[HISS] Cd2MgS2Se(100) surface [#44], d_slab = 8.3 Å: calculated band gap = 3.4 eV
[LDA] Fe2GaIrRuTi2Zn [#24]: calculated band gap = 0.0 eV